Computed values

[r²SCAN ΔSCF] a-InGaZnO4 (low density, 4.75 g/cc), Ga atom (neighbours O at 1.85, 1.91 and 1.96 Å; H at 1.54 Å; nearest metal Zn at 3.19 Å; 1.54 Å from the defect) at interstitial H (charge -1; as H on metal; nearest metals Ga at 1.5 Å, Ga at 3.6 Å, Ga at 3.6 Å and Zn at 3.9 Å) (remark: not checked against measurements; a learned potential made the glass; usually not the lowest form at this charge; without the cell's charged background, about 0.2 eV higher per unit of positive charge): core-electron binding energy shift ΔCEBE of Ga 2p from the Ga mean in the defect-free film = -0.10 eV